1. non-crystalline Nb2O5-Ga2O3-La2O3 (molar ratio 59:31:10): r2SCAN with HSE06's shift (remark: a learned potential made the glass) calculated Tauc gap 4.415 eV, refractive index at 633 nm 2.046
2. non-crystalline SiO2-CaO (molar ratio 54:46): r2SCAN with HSE06's shift (remark: a learned potential made the glass) calculated Tauc gap 6.411 eV, refractive index at 633 nm 1.626
3. non-crystalline GeO2-ZnO-TiO2 (molar ratio 46:34:20): r2SCAN with HSE06's shift (remark: a learned potential made the glass) calculated Tauc gap 4.370 eV, refractive index at 633 nm 1.936
4. amorphous Si40As20Se40: r2SCAN with HSE06's shift (remark: a learned potential made the glass; this method failed a lab check: Tauc gap, between like materials) calculated Tauc gap 1.889 eV
5. amorphous As42Sb17Se29Te12: r2SCAN with HSE06's shift (remark: a learned potential made the glass; this method failed a lab check: Tauc gap, between like materials) calculated Tauc gap 1.025 eV
6. non-crystalline ZrO2-SiO2-La2O3-HfO2 (molar ratio 68.8:20.1:5.8:5.3): r2SCAN with HSE06's shift (remark: a learned potential made the glass) calculated Tauc gap 5.386 eV, refractive index at 633 nm 2.053
7. amorphous Zr83Si17 oxide: r2SCAN with HSE06's shift (remark: a learned potential made the glass) calculated Tauc gap 5.267 eV, refractive index at 633 nm 2.086
8. amorphous Al45Ti30Hf25 oxide: r2SCAN with HSE06's shift (remark: a learned potential made the glass) calculated Tauc gap 4.384 eV, refractive index at 633 nm 2.017